According to SevenNet-0 (machine-learned potential), trigonal Sr$_{2}$CuH$_{6}$ [No. 164] has a ΔE$_{f}$ of -0.35 eV atom⁻¹. According to MS2, PbHg2S3 [Cc] (remark: doubtful: it includes the strain energy of another functional's geometry) has a ΔE$_{f}$ of -0.21 eV atom⁻¹. At the PBEsol level, hexagonal YAuSi [No. 194] shows a ΔE$_{f}$ of -0.90 eV atom⁻¹. At the PBEsol level, tetragonal BeZrIrAl [No. 111] shows a ΔE$_{f}$ of -0.51 eV atom⁻¹. At the PBEsol level, orthorhombic Mg$_{4}$GaPb [No. 74] shows a ΔE$_{f}$ of -0.08 eV atom⁻¹. At the PET-OMAD-S (machine-learned potential) level, ScInSe2 [R3m] shows a ΔE$_{f}$ of -1.18 eV atom⁻¹. At the r2SCAN level, tetragonal PtAlIn [No. 129] shows a ΔE$_{f}$ of -0.78 eV atom⁻¹. At the BLYP level, trigonal NiAu$_{2}$In$_{3}$ [No. 156] (remark: doubtful: it includes the strain energy of another functional's geometry) shows a ΔE$_{f}$ of 0.16 eV atom⁻¹. At the r2SCAN level, Pd5AuSb [P4/mmm] shows a ΔE$_{f}$ of -0.26 eV atom⁻¹. At the SevenNet-l3i5 (machine-learned potential) level, rhombohedral SrGa$_{2}$As$_{2}$ [No. 166] shows a ΔE$_{f}$ of -0.64 eV atom⁻¹. At the SevenNet-0+D3(BJ) (machine-learned potential) level, monoclinic BeZnSiGeAs$_{4}$ [No. 5] (atomic ordering with C2 symmetry) shows a ΔE$_{f}$ of -0.16 eV atom⁻¹. According to r2SCAN, orthorhombic Ni$_{3}$B$_{2}$ [No. 71] has a ΔE$_{f}$ of -0.23 eV atom⁻¹. At the MACE-MPA-0 (machine-learned potential) level, orthorhombic Mn$_{4}$OsGe [No. 65] shows a ΔE$_{f}$ of -0.02 eV atom⁻¹. At the r2SCAN level, tetragonal MnCo$_{4}$Fe$_{4}$ [No. 139] (remark: doubtful: it relaxed to a cell whose proportions differ from the given one's by over 8%) shows a ΔE$_{f}$ of 0.00 eV atom⁻¹. According to TM, monoclinic C$_{2}$H$_{4}$P$_{4}$ [No. 9] (remark: doubtful: it includes the strain energy of another functional's geometry) has a ΔE$_{f}$ of 0.12 eV atom⁻¹. According to PBEsol+D3(BJ), tetragonal Ba$_{3}$Pb$_{5}$O$_{8}$ [No. 107] (remark: doubtful: it includes the strain energy of another functional's geometry) has a ΔE$_{f}$ of -1.68 eV atom⁻¹. According to PBEsol, trigonal Ti$_{3}$Ta$_{2}$AlC$_{2}$ [No. 156] has a ΔE$_{f}$ of -0.55 eV atom⁻¹. At the LDA level, rhombohedral Na$_{2}$MgCdF$_{6}$ [No. 146] (remark: doubtful: it includes the strain energy of another functional's geometry) shows a ΔE$_{f}$ of -3.08 eV atom⁻¹. At the r2SCAN level, tetragonal AgTaF$_{6}$ (silver hexafluorotantalate) [No. 132] shows a ΔE$_{f}$ of -2.97 eV atom⁻¹. At the SG4 level, In5N3As2 [C2] shows a ΔE$_{f}$ of 0.09 eV atom⁻¹. According to HSE06, rhombohedral Lu$_{4}$Sn$_{3}$PbO$_{14}$ [No. 166] has a ΔE$_{f}$ of -2.53 eV atom⁻¹. At the GAM level, trigonal WCrSi$_{3}$C$_{5}$ [No. 156] (remark: doubtful: it includes the strain energy of another functional's geometry) shows a ΔE$_{f}$ of 0.49 eV atom⁻¹. According to LDA, orthorhombic ZrSi$_{6}$C$_{3}$Ge$_{4}$ [No. 44] (remark: doubtful: it includes the strain energy of another functional's geometry) has a ΔE$_{f}$ of 0.21 eV atom⁻¹. According to r2SCAN, trigonal InScN$_{2}$ [No. 156] has a ΔE$_{f}$ of -1.01 eV atom⁻¹.